[r2SCAN + spin-orbit coupling + Boltzmann transport with a constant mean free path] Ba2 Ge4 Ir4 Mg1 (Cmcm), geometry optimized at the r²SCAN level, axis convention b < a < c (remark: the same calculation in r2SCAN missed its lab check; a component's sign depends on the scattering that is assumed; so anisotropic that a polycrystal's value can lie far from the mean): ordinary weak-field Hall coefficient at 295 K (negative if electron-like) (field along a) = 10.5 ×10⁻¹⁰ m³/C, ordinary weak-field Hall coefficient at 295 K (negative if electron-like) (field along b) = 1.09 ×10⁻¹⁰ m³/C, ordinary weak-field Hall coefficient at 295 K (negative if electron-like) (field along c) = 4.10 ×10⁻¹⁰ m³/C, ordinary weak-field Hall coefficient at 295 K (negative if electron-like) (averaged over directions) = 5.24 ×10⁻¹⁰ m³/C
[LAK + Boltzmann transport with a constant mean free path] Ge3 Ir1 Sr1 (I4mm), r²SCAN geometry (remark: the same calculation in r2SCAN missed its lab check; the mean Hall coefficient's sign depends on the scattering that is assumed): ordinary weak-field Hall coefficient at 295 K (negative if electron-like) (field along a) = -1.29 ×10⁻¹⁰ m³/C, ordinary weak-field Hall coefficient at 295 K (negative if electron-like) (field along c) = 1.86 ×10⁻¹⁰ m³/C, ordinary weak-field Hall coefficient at 295 K (negative if electron-like) (averaged over directions) = -0.236 ×10⁻¹⁰ m³/C
[r2SCAN + Boltzmann transport with a constant relaxation time] Cu4 La1 P3 (P4/nmm), r²SCAN geometry (remark: this method missed its lab check on Hall coefficients for a constant mean free path; a component's sign depends on the scattering that is assumed): ordinary weak-field Hall coefficient at 295 K (negative if electron-like) (field along a) = 9.08 ×10⁻¹⁰ m³/C, ordinary weak-field Hall coefficient at 295 K (negative if electron-like) (field along c) = -3.22 ×10⁻¹⁰ m³/C, ordinary weak-field Hall coefficient at 295 K (negative if electron-like) (averaged over directions) = 4.98 ×10⁻¹⁰ m³/C
[PBEsol + Boltzmann transport with electron-phonon scattering] B19 MoRh, short axis b, intermediate axis a, long axis c (remark: the same calculation in r2SCAN missed its lab check on Hall coefficients for a constant mean free path; the lattice has imaginary phonons at 295 K in one or more functionals): ordinary weak-field Hall coefficient at 295 K (negative if electron-like) (field along a) = 2.21 ×10⁻¹⁰ m³/C, ordinary weak-field Hall coefficient at 295 K (negative if electron-like) (field along b) = 3.29 ×10⁻¹⁰ m³/C, ordinary weak-field Hall coefficient at 295 K (negative if electron-like) (field along c) = 1.56 ×10⁻¹⁰ m³/C, ordinary weak-field Hall coefficient at 295 K (negative if electron-like) (averaged over directions) = 2.36 ×10⁻¹⁰ m³/C, phonon-limited Hall mobility at 295 K (from the means over directions) = 22 cm²/(V s)